DFT results

Crystal  Symmetry  System  Functional  E_vac − E_VBM [eV]  experiment
(11-20) wurtzite InP surface  P63mc  4.2-Å-thick slab  GGA-PBE  5.6  InP (F-43m): ionisation energy 5.75 eV
InGaAsSb  R3m  (11-20) surface, 6.5 Å film  GGA-PBE  4.8  -
CsCdBr3  P63/mmc  (10-10) surface, 6.6 Å film  PBE0@PBE  6.9  -
(110) half-Heusler TiNiSi surface  -  3.9-Å-thick slab  GGA-PBE  3.8  -